Within r²SCAN+rVV10//rev-vdW-DF2, the reaction MoBr₄* + SiCl₃* → MoBr₃* + SiBrCl₃* on Si-terminated hexagonal MoSi₂(10-11) (remark: this method puts whole depositions too far uphill; the surface itself rearranges) is found to have a reaction energy (each species adsorbed separately) of 0.41 eV.